Simulation summary

Task: estimate the HSE06 hybrid DFT result for the Co$_2$Pt$_2$Cu$_3$ (0 0 1) surface (space group C2/m) (11.9 Å film).
Answer: magnetization M 0.72 μB per atom

Q: What does HSE12+SOC give for the ordered In$_{0.5}$Ga$_{0.5}$As$_{0.5}$Sb$_{0.5}$ (1 1 0) surface (space group P222$_1$) (17.3 Å film)?
A: The electron affinity χ is 3.96 eV.

Q: What does DFT-LDA give for the In$_3$BiTe$_4$ (1 0 0) surface (space group I4/mmm) (12.5 Å film) (remark: doubtful: it includes the strain energy of another functional's geometry)?
A: The surface energy per unit area is 0.36 J m-2.

Q: What does MVS give for the (110) surface of Ti2NbCo (space group P4/mmm) (4.2 Å film)?
A: The N(E) within ~0.2 eV of E$_F$ is 0.728 states/eV per atom.